compound & space group & system & functional & remark & result \\
\hline
MoTe$_2$ & - & two-dimensional crystal, +1.2% uniaxial strain along a shortest lattice vector & DFT-PBEsol & - & ⟨d$_{NN}$⟩ 2.698 Å; separation of the outermost nuclei along the surface normal 3.592 Å; minimum first-shell coordination distance d$_{min}$ of Mo 2.698 Å; distance from molybdenum to the furthest atom in its first coordination sphere 2.706 Å; lateral strain ε$_{lat}$ (in-plane) -0.258 % \\
Ba3ZrNbSnO9 & Amm2 & - & DFT-PBE & doubtful & DOS within ~0.4 eV of E$_F$ 0.224 states/eV per atom \\